Q: What does hybrid DFT (HSE06) give for spinel CdIn2O4?
A: The lattice thermal conductivity in its best direction at 300 K by the Boltzmann equation in HSE06 is 17.23 W/(m K).

Task: estimate the DFT (r2SCAN) result for Mn3O5(OH) [#62].
Answer: magnetic moment 0.00 μB/atom

Task: estimate the perturbation theory (r²SCAN) result for trigonal Y2O2S.
Answer: electronic permittivity, as AMSET was given it 4.7

Task: estimate the DFT (r2SCAN) result for TaGa2 [#63].
Answer: volume 16.0 Å³/atom

Task: estimate the DFT (r2SCAN) result for Ba4Si23(110) [#223].
Answer: surface energy 0.53 J/m2

Q: What does Boltzmann equation in r²SCAN+U, with Ga's mass set to 52 give for normal spinel CoGa2O4 (temperature: 300, mass of: Ga, mass: 52.0) (remark: without scattering by spins)?
A: The lattice thermal conductivity along b at 300 K by the Boltzmann equation in r2SCAN+U, with one element's mass changed is 24.74 W/(m K) and the lattice thermal conductivity along c at 300 K by the Boltzmann equation in r2SCAN+U, with one element's mass changed is 24.74 W/(m K).

Q: What does phonons at Γ and the response to a field (r²SCAN+U) give for Cu2Zn3(AsO4)4 [#1]?
A: The static permittivity, as AMSET was given it is 9.7 and the polar phonon's effective energy is 40 meV.

Q: What does DFT (r2SCAN) give for Nb4W2Mo3(0001) [#164]?
A: The surface energy is 3.01 J/m2.

Q: What does DFT (r2SCAN) give for Cu2ZnSiSe2S2 [P1]?
A: The calculated band gap is 1.54 eV.

Task: estimate the derived from displacements and Berry phases for the dielectric response (r²SCAN+U) result for fresnoite-type Rb2V3O8.
Answer: lowest polar vibration 41 cm⁻¹

Task: estimate the DFT (r2SCAN) result for ScAlN2 [Pna21].
Answer: lattice thermal conductivity along a at 300 K by the Boltzmann equation in r2SCAN 37.42 W/(m K), lattice thermal conductivity along b at 300 K by the Boltzmann equation in r2SCAN 36.26 W/(m K), lattice thermal conductivity along c at 300 K by the Boltzmann equation in r2SCAN 43.22 W/(m K), free path beyond which half of the heat is carried at 300 K by the Boltzmann equation in r2SCAN 96.1 nm, mean lattice thermal conductivity with one isotope of each element at 300 K by the Boltzmann equation in r2SCAN 39.04 W/(m K) and share of the heat-carrying phonons' scattering that is by four-phonon collisions at 300 K by the Boltzmann equation in r2SCAN 3.0 %

Task: estimate the r²SCAN+D4 result for GeTe2 [#194].
Answer: highest plasma frequency of any direction 4.84 eV, resistivity times mean free path 18.6 10⁻¹⁶ Ω m², resistivity times mean free path, along the best axis 13.1 10⁻¹⁶ Ω m² and resistivity times mean free path, along the worst axis 114.5 10⁻¹⁶ Ω m²